Calculated properties

Mg substituting for Ir at the Σ3 (112)[1-10] symmetric tilt grain boundary in CsCl-type IrAl, one solute atom per 0.88 nm² by DFT-r2SCAN (remark: not checked against measurements) => E_seg at the most stable segregation site, relative to a substitutional site in bulk IrAl (negative if bound) -0.89 eV